We ran r2SCAN+D3(BJ) on In3GaGe4O14 (R-3m) (remark: doubtful: the cell and its end members may not have kept one structure) and found that its energy of mixing from In2Ge2O7 and Ga2Ge2O7 in the Fd-3m structure is -6.385 meV/atom.